CdZnTe2 (space group P3m1), neutral Zn interstitial, 36-atom cell, from the pure elements by HSE06 => formation enthalpy 1.80 eV